Calculated properties

YScO₃ (yttrium orthoscandate) (space group Pmn2₁) / LDA (remark: doubtful: it includes the strain energy of another functional's geometry) / energy of mixing from Sc2O3 and Y2O3 in the Pnma structure: 35.71 meV/atom
YSc₃O₆ (space group Pmn2₁) / MACE-MPA-0 (machine-learned potential) / energy of mixing from Sc2O3 and Y2O3 in the Pnma structure: 49.15 meV/atom